LAK on r²SCAN geometries run on a-InGaO (In:Ga = 1:1), Ga atom (bonded to 4 O; 2.45 Å from the defect) at interstitial H (charge +1; as a hydroxyl; nearest metals In at 2.4 Å, Ga at 2.4 Å, Ga at 2.5 Å, In at 2.6 Å and In at 3.8 Å) (remark: such values missed their lab check; a learned potential made the glass) finished: ⁷¹Ga quadrupolar coupling constant C_Q = 18.5 MHz
HSE06 run on Si, Cl in an interstitial position, charge 0, spin 1/2, about C2 symmetry, nucleus: Si with 1 Cl at 2.17 Å and 3 Si at 2.31 to 2.37 Å, with the most spin, mean of 2 alike (remark: the cell is far too small for this state; sensitive to the k-mesh) finished: ∫(ρ↑ − ρ↓) dV over the atom's Voronoi cell = 0.069 electrons, net s-electron spin within the atom's projector augmented-wave sphere = 0.008 electrons, p-projected spin magnetization within the atom's PAW sphere = 0.017 electrons, integrated d spin density inside the atomic PAW sphere = 0.001 electrons
r²SCAN+rVV10 run on short-circuited Ru(0001)/HfO2(111)/Ru(0001) capacitor with a polar Pca2_1 film, 6 cation planes thick, hcp Ru strained to fit the film, abrupt single-domain model, polarization counted from cubic fluorite, with 1/2 O added for each outermost cation at its top interface (remark: not checked against measurements; such voltages were far off in lab checks, mostly with the wrong sign) finished: built-in potential difference at zero D field (electron SBH, top minus bottom) = 0.43 V
r²SCAN+rVV10 run on N2O on an initially clean (110) surface of GaAs, coverage 0.74 per nm², reacted: split into N2 (unbound) and O (on Ga), 1 N-O bond opened (remark: this method missed its lab check; other products may be lower) finished: reactive adsorption energy from the gas (negative if exothermic) = -2.31 eV